formula & space group & case & observed & functional & remark & result \\
\hline
tetragonal CsRbAg$_2$Cd$_2$Se$_4$ & P-4m2 & superlattice with a 1 + 1 repeat & - & HSE06 hybrid DFT & - & calculated E$_g$ 1.64 eV \\
trigonal Ru$_2$SiGe & P-3m1 & superlattice with a 3 + 3 repeat & - & PET-MAD-S 1.6 (machine-learned potential) & - & Hill shear modulus 118.9 GPa; isotropic Young's modulus in the Voigt–Reuss–Hill (VRH) scheme 300.9 GPa; Poisson's ratio (Hill) 0.266; longitudinal wave velocity of the polycrystalline aggregate 6.208 km/s; transverse acoustic velocity v$_T$ in polycrystalline form 3.506 km/s; Θ$_D$ (elastic) 493.7 K \\
monoclinic Pt$_3$PdCoNiSi$_6$ & Pm & - & - & HSE12s & - & calculated E$_g$ 0.00 eV \\
orthorhombic Ti$_3$Sn & Pmmn & - & - & MACE-MPA-0 (machine-learned potential) & - & volume per atom 17.9 Å^3/atom \\
tetragonal MnCo$_2$Al$_2$Ga$_2$ & P4mm & superlattice with a 1 + 1 repeat & - & GGA-PBEsol & - & magnetic moment per atom 0.21 μB/atom \\
orthorhombic Ba$_6$SnGeO$_2$ & Pmma & superlattice with a 2 + 2 repeat & - & BLYP+D3 & doubtful: it includes the strain energy of another functional's geometry & enthalpy of formation -1.65 eV/atom \\
Sr2CaIn2Sb4 & C2/m & - & - & MACE-MPA-0 (machine-learned potential) & - & enthalpy of formation -0.67 eV/atom \\
monoclinic Rb$_2$Al$_2$AsP & P2/c & superlattice with a 2 + 2 repeat & - & HSE06 hybrid DFT & - & volume per atom 27.0 Å^3/atom \\
Ti$_2$GaC MAX phase & - & - & - & MS2 & - & calculated E$_g$ 0.00 eV \\
AuIn & Pnma & - & AuIn (phase not stated): formation enthalpy -10.8 kcal/mol (298.15 K) & MS0 & doubtful: it includes the strain energy of another functional's geometry & enthalpy of formation -0.29 eV/atom \\
hexagonal Ti$_4$SnSb & P-6m2 & superlattice with a 1 + 1 repeat & - & r2SCAN meta-GGA & - & enthalpy of formation -0.40 eV/atom \\
cubic MoNi$_3$ & Pm-3m & - & - & HSE06 hybrid DFT & - & magnetic moment per atom 0.53 μB/atom \\
Ba2Mg2BiSbH2 & P4mm & 1 + 1 superlattice & - & HSE06 hybrid DFT & - & m$_h$* (harmonic average over directions) 0.335 m_e \\
tetragonal EuFCl & P4/nmm & - & - & r2SCAN meta-GGA & - & enthalpy of formation -3.51 eV/atom \\
AgAuCu2Co2Sn2 & Pmmm & 2 + 2 superlattice & - & HSE06 hybrid DFT & doubtful: the cell isn't fully relaxed & volume per atom 16.1 Å^3/atom \\
orthorhombic Cu$_2$TlInSe$_4$ & P222$_1$ & superlattice with a 2 + 2 repeat & - & PET-OMat-S (machine-learned potential) & - & Hill shear modulus 19.25 GPa; isotropic Young's modulus in the Voigt–Reuss–Hill (VRH) scheme 51.16 GPa; Poisson's ratio (Hill) 0.329; longitudinal wave velocity of the polycrystalline aggregate 3.521 km/s; transverse acoustic velocity v$_T$ in polycrystalline form 1.777 km/s; Θ$_D$ (elastic) 200.3 K \\
tetragonal CoAu$_2$Ni$_2$ & I4mm & - & - & r2SCAN meta-GGA & - & density of states N(E) averaged over approximately E$_F$ ± 0.4 eV 0.991 states/eV per atom; spin polarization near E$_F$ -63.49 %; largest on-site spin moment 2.076 Bohr magnetons \\
tetragonal FrCsPtH$_2$ & I4mm & superlattice with a 1 + 1 repeat & - & DD-r2SCANH & - & calculated E$_g$ 2.73 eV \\
hexagonal YSiGe & P6/mmm & superlattice with a 1 + 1 repeat & - & r2SCAN+D3(BJ)+SOC & - & density of states N(E) averaged over approximately E$_F$ ± 0.4 eV 0.454 states/eV per atom \\
monoclinic Cr$_2$TiTe$_4$ & C2/m & - & - & HSE06 hybrid DFT & - & calculated E$_g$ 0.00 eV \\
tetragonal ZrNbGa & P4/nmm & - & - & r2SCAN meta-GGA & - & optical reflectivity at a wavelength of 589 nm 47.65 %; refractive index at 589 nm 3.071; absorption index k at 589 nm 2.625; refractive index at 193 nm 1.672; absorption index k at 193 nm 1.852 \\
orthorhombic FeNiPd$_3$Au & Pmmm & superlattice with a 1 + 1 repeat & - & GGA-PBEsol & - & enthalpy of formation -0.04 eV/atom \\
tetragonal In$_2$BiAs & P-4m2 & - & - & PET-MAD-S 1.6 (machine-learned potential) & - & volume per atom 33.1 Å^3/atom \\
TiRhNi4 & F-43m & - & - & r2SCAN+rVV10 & - & volume per atom 11.7 Å^3/atom \\